Task: estimate the r2SCAN result for PtPd2Ge4 (space group R-3m).
Answer: density of states within about 0.2 eV of the Fermi level 0.337 states/eV per atom

Task: estimate the HSE06 result for WFePt2 (space group I4/mmm).
Answer: density of states within about 0.2 eV of the Fermi level 0.399 states/eV per atom, spin polarisation near the Fermi level -31.03 % and largest spin moment on one atom 3.228 μB

Task: estimate the MS-B86bl result for Ta4WRu (space group P4/mmm).
Answer: density of states within about 0.2 eV of the Fermi level 0.494 states/eV per atom

Task: estimate the LDA result for Zn2Al7 (space group P-31m).
Answer: density of states within about 0.2 eV of the Fermi level 0.346 states/eV per atom

Q: What does r2SCAN give for VMoN2 (space group P-6m2)?
A: The density of states within about 0.2 eV of the Fermi level is 0.471 states/eV per atom and the mean Fermi velocity is 4.344 10⁵ m/s.

Task: estimate the HSEsol result for MnFe3Co2 (space group Cmmm).
Answer: density of states within about 0.2 eV of the Fermi level 0.219 states/eV per atom, spin polarisation near the Fermi level -11.88 % and largest spin moment on one atom 3.656 μB

Task: estimate the r2SCAN result for the (11-20) face of Ru3Ir (space group P-6m2) (4.0 Å film) (remark: doubtful).
Answer: density of states within about 0.2 eV of the Fermi level 1.503 states/eV per atom

Q: What does LDA give for the (100) face of Zr2Ti4MoN7 (space group C2/m) (9.6 Å film)?
A: The density of states within about 0.2 eV of the Fermi level is 0.499 states/eV per atom.